Calculations on monoclinic ZrSc2S5 (C2/m) with a learned potential, Reuss's bound at 300 K, on a structure that the potential relaxed and DFT didn't yield a MLIP-predicted bulk modulus (Reuss average) at 300 K of 45.2 GPa. With r²SCAN, we obtain for tetragonal HgCuAgSiTe4 (I-4) a shear modulus of 19 GPa and a Young's modulus of elasticity of 50 GPa.